1. orthorhombic thorium palladium carbide (Th6PdC4) [No. 63]: r2SCAN (remark: without scattering by electrons; metallic, and in good metals electrons carry most of the heat; the lattice part leaves out scattering by electrons, so may be too high) lattice thermal conductivity along a at 300 K by the Boltzmann equation in r2SCAN 5.20 W/(m K), lattice thermal conductivity along b at 300 K by the Boltzmann equation in r2SCAN 2.77 W/(m K), lattice thermal conductivity along c at 300 K by the Boltzmann equation in r2SCAN 2.19 W/(m K), mean lattice thermal conductivity with one isotope of each element at 300 K by the Boltzmann equation in r2SCAN 3.41 W/(m K), lattice thermal conductivity in its best direction at 300 K by the Boltzmann equation in r2SCAN 5.20 W/(m K)